Computed values

hexagonal ordered ZrSe₁.₅Te₀.₅ in P-6m2, no. 187, cell parameters taken from Nb₂Se₃Te
functional: DFT (LDA)
average DOS within approximately ±0.4 eV of the Fermi level: 0.585 states/eV per atom

monoclinic ordered In₀.₅Ga₁.₅Te₅ in Cm, no. 8
functional: revPBE0
computed band gap Eg: 1.83 eV

cubic MgTiFe₄ in F-43m, no. 216
functional: hybrid DFT (HSE06)
remark: doubtful
magnetic moment per atom: 1.40 μ_B/atom

cubic Ba₂CrNbO₆ in Fm-3m, no. 225
functional: DFT (PBEsol)
remark: not the ground state
polycrystalline Poisson's ratio ν (Hill average): 0.244
polycrystalline longitudinal sound velocity: 6.866 km s⁻¹
S-wave velocity of the polycrystalline material: 3.994 km s⁻¹
Debye characteristic temperature from elastic data: 564.9 K

HfMoB2 in Amm2
functional: r2SCAN+SOC
average DOS within approximately ±0.2 eV of the Fermi level: 0.141 states/eV per atom

trigonal scandium oxysulfide in P-3m1, no. 164
functional: LAK
computed band gap Eg: 2.65 eV

rhombohedral InGa₅NP₄As in R3, no. 146
functional: MACE-MPA-0+D3(BJ) (machine-learned potential)
S-wave velocity of the polycrystalline material: 2.804 km s⁻¹
Debye characteristic temperature from elastic data: 345.0 K

orthorhombic TiTa₃Si₂ in Fmm2, no. 42, (001) in-plane biaxial strain of +1.5%
functional: PET-OMat-S (machine-learned potential)
remark: without LO-TO splitting
highest phonon wavenumber at q = 0 (without LO–TO splitting): 395 cm^-1

WNb5 in C2/m
functional: DFT (PBEsol)
remark: without LO-TO splitting
highest phonon wavenumber at q = 0 (without LO–TO splitting): 225 cm^-1

trigonal ZnHfN₂ in P3m1, no. 156, [0001] axis strained by +4.5%, remaining dimensions unchanged
functional: DFT (PBEsol)
computed direct gap Eg,dir: 2.109 eV

tetragonal ScNb₂Mn₃ in P4/mmm, no. 123
functional: PET-OMat-S (machine-learned potential)
remark: without LO-TO splitting
highest phonon wavenumber at q = 0 (without LO–TO splitting): 254 cm^-1

orthorhombic InGaS₂Se in Cmc2₁, no. 36, uniaxial strain ε = -1.5% along [010]
functional: DFT (LDA)
strain energy Es: 0.604 meV per atom
longitudinal stress in uniaxial tension (+) or compression (−): -0.606 GPa

K2FeGeTe4 in I-42m
functional: DFT (PBEsol)
wavenumber of the lowest-lying optical phonon at the Brillouin zone centre (negative if imaginary): 42.95 cm^-1

RhCuTe4 in P2/m, -1.6% uniaxial strain along [100]
functional: DFT (r2SCAN)
computed band gap Eg: 0.00 eV

orthorhombic Ti₅Ta in Cmmm, no. 65
functional: OFR2
average DOS within approximately ±0.2 eV of the Fermi level: 2.090 states/eV per atom

hexagonal GdCuO₂ in P6₃/mmc, no. 194, (0001) in-plane biaxial strain of -1%
functional: DFT (r2SCAN)
wavenumber of the lowest-lying optical phonon at the Brillouin zone centre (negative if imaginary): 29.01 cm^-1

Ir3Zn in P4/mmm
functional: MACE-MPA-0 (machine-learned potential)
remark: without LO-TO splitting
highest phonon wavenumber at q = 0 (without LO–TO splitting): 179 cm^-1

monoclinic ordered Zr₀.₅Ti₀.₅Te₂ in P2/m, no. 10, uniaxial strain ε = -1% along [001]
functional: optB88-vdW
remark: doubtful
average DOS within approximately ±0.2 eV of the Fermi level: 0.375 states/eV per atom

tetragonal ordered Sr₀.₅Ca₀.₅F₂ in P4/mmm, no. 123, 1:1 superlattice
functional: hybrid DFT (HSE06)
computed band gap Eg: 9.07 eV

orthorhombic Co₄In₃Ge in Pmmm, no. 47
functional: DFT (PBEsol)
formation energy from the elements: 0.04 eV atom⁻¹

tetragonal FeCuN in P4/nmm, no. 129, at 12 GPa
functional: DFT (PBEsol)
magnetic moment per atom: 0.52 μ_B/atom

LaAlCl6 in Fm-3m
functional: DFT (r2SCAN)
atomic volume: 33.1 Å^3/atom

orthorhombic In₅GaP₄Sb₂ in C222, no. 21
functional: DFT (PBEsol)
Debye characteristic temperature from elastic data: 254.4 K

rhombohedral Na₃HgF₆ in R3, no. 146, at 12 GPa
functional: BLYP
atomic volume: 12.4 Å^3/atom

orthorhombic Na₂AgI₃ in Immm, no. 71
functional: SevenNet-l3i5+D3(BJ) (machine-learned potential)
formation energy from the elements: -1.13 eV atom⁻¹

tetragonal La₄Pt₃O₈ in I4/mmm, no. 139
functional: DFT (PBEsol)
formation energy from the elements: -2.22 eV atom⁻¹

tetragonal HfZr₂Al in P4/mmm, no. 123
functional: optPBE-vdW
remark: doubtful
Fermi-surface average of vF: 2.837 10⁵ m/s

tetragonal Mg₃YCu₄ in P4/mmm, no. 123
functional: PET-OMAD-S (machine-learned potential)
C44: 38.50 GPa
polycrystalline Poisson's ratio ν (Hill average): 0.314
polycrystalline longitudinal sound velocity: 4.609 km s⁻¹
S-wave velocity of the polycrystalline material: 2.400 km s⁻¹
Debye characteristic temperature from elastic data: 313.7 K

monoclinic CuNi₅B₆ in Cm, no. 8
functional: DFT (r2SCAN)
formation energy from the elements: -0.01 eV atom⁻¹

Sc3MoSn2N2 in P3m1
functional: MS2
formation energy from the elements: -1.07 eV atom⁻¹

rhombohedral In₇PAs₅Sb in R3m, no. 160
functional: DFT (r2SCAN)
atomic volume: 29.0 Å^3/atom

YScNb2O8 in I-4
functional: r2SCAN+D3(BJ)-ATM
mean high-frequency relative permittivity: 4.799
mean long-wavelength refractive index: 2.191
refractive index difference ne − no: -0.090